First-principles data

compound & space group & case & method & lattice parameter along the a axis [angstrom] & length of lattice vector c [angstrom] & average distance from the impurity site to the 8 nearest atoms [angstrom] & ΔV$_{atom}$/V$_{atom}$ [%] \\
\hline
tetragonal Mn-Fe-Co compound MnFe$_2$Co & No. 99 & Ti$_\text{Mn}$ defect, with 25% titanium & PBEsol & 2.803 & 5.647 & 2.470 & 1.931 \\